First-principles data

Compound	System	Theory	Remark	Al 2p3/2 core-electron binding energy (CEBE) from the adsorbate-free substrate's vacuum level on a scale anchored to one measured line [eV]
a-Al<sub>2</sub>O<sub>3</sub> (7.2 OH/nm²)	surface Al atom (bonded to 5 O, and to O of the adsorbate; 1.8 Å below the adsorbate-free surface's top heavy atom) beside intact adsorbed Ti(OMe)4, areal coverage of 0.90 per square nanometer	r2SCAN ΔSCF on r2SCAN+rVV10 geometries	its lab check passed, but had no case like this; one small patch, and a learned potential made the glass; the surface is metastable, as it has a lower form; its calibration, in a metal, may not carry over	79.97